First-principles data

Crystal & Space group & Theory & Remark & Mixing energy relative to HfTa2Nb2C5 and HfMo2Nb2C5 in the Imm2 structure [meV/atom] \\
\hline
orthorhombic C5 Hf1 Mo1 Nb2 Ta1 & Imm2 & PW91 & doubtful: the cell and its end members may not have kept one structure & -2.380 \\